Q: What does PET-MAD-S 1.6+D3(BJ) (machine-learned potential) give for Ru$_{4}$Ge$_{3}$Pb (#146)?
A: The bulk modulus B is 148 GPa.

Q: What does DFT (PBE) give for HfZrN2 (P4/nmm) (+2% biaxial strain in the (001) plane)?
A: The unit-cell parameter a is 3.291 angstrom, the c is 9.061 angstrom, the ρ is 10.07 g/cc, the mean nearest-neighbour distance is 2.242 angstrom, the minimum distance from Hf to its nearest neighbors is 2.219 angstrom and the d$_{max}$ from Hf to its first coordination shell is 2.328 angstrom.